Simulation summary

| compound | space group | theory | remark | net magnetic moment μ [μB/atom] | lab value |
|---|---|---|---|---|---|
| K2NaMnF6 | I4/m | r²SCAN+U | the magnetic order is undecided | 0.4 | - |
| FePBr₈ | F4̄3m, no. 216 | PBE | - | 0.0 | - |
| Li₃NO₄ | Pmn2₁, no. 31 | r2SCAN | - | 0.0 | - |
| dehydroxylated pyrophyllite (Al₂Si₄O₁₁) | - | PBE | - | 0.0 | - |
| CsLi4Cl5 | P4/nmm | PBE | - | 0.0 | - |
| AlRuO4 | P21/c | r²SCAN+rVV10 | - | 0.0 | - |
| MnF₂ (manganese(II) fluoride) | Pa3̄, no. 205 | r²SCAN+U+rVV10 | - | 0.0 | - |
| Lu₂Bi₂Hf₃S₁₂ | P1, no. 1 | r²SCAN+rVV10 | - | 0.0 | - |
| Mn₅Rh₇Te₂ | R3̄m, no. 166 | PBE | - | 0.0 | - |
| Ba₃Pt₅Ga₆ | P6̄2m, no. 189 | r2SCAN | - | 0.0 | - |
| Ba₁₀Tb₆O₁₅I₈ | Pmmm, no. 47 | r²SCAN+rVV10 | 4f moments left out | 0.0 | - |
| Be₁₁C₄N₂ | Amm2, no. 38 | r²SCAN+rVV10 | - | 0.0 | - |
| La3RuO4N2 | Pc | r2SCAN | - | 0.0 | - |
| Mg₂MnO₃ | I4/mmm, no. 139 | r2SCAN | - | 0.0 | - |
| N2SeS2O2 | P21 | r²SCAN+D4 | - | 0.0 | - |
| YTh2S4 | P4/mmm | r2SCAN | - | 0.0 | - |
| Mg₃Mn₂V₂O₈ | C2/m, no. 12 | r²SCAN+rVV10 | - | 0.0 | - |
| LuOBr | P4/nmm | HSEsol | - | 0.0 | - |
| LiScC | Pnma, no. 62 | HSE06 | - | 0.0 | - |
| NaTlCdTe₂ | I4̄m2, no. 119 | r²SCAN+rVV10 | - | 0.0 | - |
| Ba₄PbBi₃O₁₂ | P2/m, no. 10 | r2SCAN | - | 0.0 | - |
| ZrNBr (zirconium nitride bromide) | Pmmn, no. 59 | optB86b-vdW | - | 0.0 | - |
| Au₃Tl₂Te₂ | Pmmn, no. 59 | r²SCAN+rVV10 | - | 0.0 | - |
| Mg2Cd3Pb4 | P4/nmm | r2SCAN | - | 0.0 | - |
| CsFeF3 | P4/mmm | r2SCAN | - | 0.0 | CsFeF3 (6H, P63/mmc): saturation moment per atom = 0.262 μB |
| Ca₂Sc₂CAs₂ | I4/mmm, no. 139 | r2SCAN | - | 0.0 | - |
| Pr₂O₃ (praseodymium(III) oxide) | P6₃/mmc, no. 194 | r2SCAN | 4f moments left out | 0.0 | - |
| Sr₃Bi₂Fe₂O₉ | Aem2, no. 39 | r²SCAN+U | - | 0.0 | - |
| CsCrMo₂O₈ | P3̄m1, no. 164 | r²SCAN+U | - | 0.0 | - |
| Cs₂AgBiBr₆ (cesium silver bismuth bromide) | P4/mmm, no. 123 | HSEsol | - | 0.0 | - |
| CsAlTeS | Immm, no. 71 | r²SCAN+rVV10 | - | 0.0 | - |
| KTa(BO₃)₂ | R3̄c, no. 167 | r2SCAN | - | 0.0 | - |